Calculated properties

Within r2SCAN meta-GGA, La2Rh2Sn3Ge (Amm2) is found to have a volume per atom of 23.8 A^3/atom.